DFT results

An ordered monolayer of the carboxylic acid C8H8O2 (R-COOH → RCOO* + ½ H2, R = benzyl) on bare Ir(111) surface (2-molecule cell, 5.24 molecules/nm²) was studied in r2SCAN+rVV10 on rev-vdW-DF2 geometries (remark: not checked against measurements), where its substrate work function before coating equals 5.65 eV.
Within optB88-vdW on rev-vdW-DF2 geometries, an ordered monolayer of the carboxylic acid C5H10O2 (R-COOH → RCOO* + ½ H2, R = butyl) on bare Al(111) surface (1-molecule cell, 3.63 molecules/nm²) (remark: not checked against measurements; noisy by about 0.05 eV) is found to have a substrate work function before coating of 4.23 eV.
An ordered monolayer of the thiol C8H18S (R-SH → RS* + ½ H2, R = octyl) on bare Cu(110) (3.72 molecules per nm², 1 per cell) was studied in BEEF-vdW on rev-vdW-DF2 geometries (remark: not checked against measurements), where its substrate work function before coating equals 4.66 eV.
Within optB88-vdW on rev-vdW-DF2 geometries, an ordered monolayer of the thiol C18H38S (R-SH → RS* + ½ H2, R = octadecyl) on bare Co(0001) surface (1-molecule cell, 3.81 molecules/nm²) (remark: not checked against measurements; noisy by about 0.05 eV) is found to have a substrate work function before coating of 5.24 eV.
An ordered monolayer of the thiol C12H26S (R-SH → RS* + ½ H2, R = dodecyl) on bare θ-TaN(0001), ending in Ta (2-molecule cell, 3.84 molecules/nm²) was studied in r2SCAN+rVV10 on rev-vdW-DF2 geometries (remark: not checked against measurements), where its substrate work function before coating equals 5.24 eV.
Within optB88-vdW on rev-vdW-DF2 geometries, an ordered monolayer of the phosphonic acid C10H6F17O3P (R-PO(OH)2 → RPO3H* + ½ H2, R = 1H,1H,2H,2H-perfluorodecyl) on clean RuAl(110) surface (1-molecule cell, 2.66 molecules/nm²) (remark: not checked against measurements; r2SCAN+rVV10's magnetism here may be an artefact; noisy by about 0.05 eV) is found to have a substrate work function before coating of 4.91 eV.
Within optB88-vdW on rev-vdW-DF2 geometries, an ordered monolayer of the amine C10H6F17N (R-NH2 → RNH2*, R = 1H,1H,2H,2H-perfluorodecyl) on bare Ta(110) surface (2-molecule cell, 3.72 molecules/nm²) (remark: not checked against measurements; noisy by about 0.05 eV) is found to have a substrate work function before coating of 4.99 eV.
An ordered monolayer of the alcohol C18H38O (R-OH → RO* + ½ H2, R = octadecyl) on clean NiAl(110) surface (1-molecule cell, 4.33 molecules/nm²) was studied in optB88-vdW on rev-vdW-DF2 geometries (remark: not checked against measurements; noisy by about 0.05 eV), where its substrate work function before coating equals 4.89 eV.
Within optB88-vdW on rev-vdW-DF2 geometries, an ordered monolayer of the carboxylic acid C13H26O2 (R-COOH → RCOO* + ½ H2, R = dodecyl) on bare Ni(111) (5.5 molecules per nm², 2 per cell) (remark: not checked against measurements; noisy by about 0.05 eV) is found to have a substrate work function before coating of 5.39 eV.
Within optB88-vdW on rev-vdW-DF2 geometries, an ordered monolayer of the sulfonic acid C18H38O3S (R-SO3H → RSO3* + ½ H2, R = octadecyl) on bare Pt(111) (4.28 molecules per nm², 2 per cell) (remark: not checked against measurements; noisy by about 0.05 eV) is found to have a substrate work function before coating of 5.98 eV.
Within optB88-vdW on rev-vdW-DF2 geometries, an ordered monolayer of the carboxylic acid C11H5F17O2 (R-COOH → RCOO* + ½ H2, R = 1H,1H,2H,2H-perfluorodecyl) on bare CoSi2(111), ending in a Si-Co-Si trilayer (3.28 molecules per nm², 2 per cell) (remark: not checked against measurements; noisy by about 0.05 eV) is found to have a substrate work function before coating of 5.32 eV.